DFT results

* orthorhombic La2LuAl in Cmcm: the learned potential PET-MAD, at its own relaxed structure and not DFT's V_0 (MLIP-relaxed structure) 27.80 Å³/atom, MLIP formation energy (MLIP-relaxed structures) -0.241 eV/atom, formation energy with respect to competing phases, with relaxations and energies from the same ML interatomic potential 25 meV/atom
* cubic CsKLiGaF6 in F-43m: HSE calculated band gap 8.27 eV
* LaIrSe in P4/nmm: r²SCAN formation energy per atom -1.11 eV/atom
* antifluorite Be2Si: r²SCAN magnetic moment 0.00 μB per atom
* Cs3Au3As2 in R-3m: r2SCAN+rVV10 calculated Kane energy at the minimum direct band gap 1.03 eV, calculated energy of the absorption threshold above the fundamental gap 0.14 eV
* CaAu6Ge2 in P4/mmm: r²SCAN atomic volume 19.2 Å³/atom
* orthorhombic HgSi2O4 in Imma: r²SCAN electron density-of-states effective mass 2.03 m₀, effective electron mass m_n* in the direction of lowest mass 0.47 m₀, electron effective mass in the heaviest direction 1.32 m₀, energy separation to the next conduction band at the CBM 1.23 eV, density of states effective mass of holes m_dh 3.35 m₀, m_h* along the lightest direction 0.84 m₀
* monoclinic Li4HfTe4 in P2/m: r²SCAN formation energy per atom -1.02 eV/atom